DFT results

ferroelectric TaLiO3 (space group R3c, rhombohedral), neutral antisite tantalum on the lithium sublattice (Ta_Li), 40-atom simulation cell, with respect to the elemental phases; DFT-PBE; formation enthalpy 4.0 eV